Calculated properties

Q: What does r²SCAN+rVV10 give for MgS(100) (Fm-3m) grown on TaON(100) (P21/c)?
A: The ideal work of separation (W_sep) is 1.16 J m⁻², the closest atomic contact across the interface is 1.99 Å and the interfacial dipole is -1.43 eV.

Task: estimate the r²SCAN+rVV10 result for Fd-3m YIr2(100) on P63/mmc AuSn(0001).
Answer: ideal work of separation (W_sep) 3.25 J m⁻², closest atomic contact across the interface 2.59 Å and contact potential Vc -0.651 eV